[r²SCAN-L] Sc2TeN [P4/mmm, no. 123]: density of electronic states g(E) within roughly 0.2 eV on either side of the Fermi level = 0.380 states/eV per atom, ⟨v_F⟩ = 5.790 10⁵ m/s